At the r2SCAN level, CaPd4Ga2Al intermetallic [R-3m, #166] shows an average volume per atom of 16.8 Å^3/atom.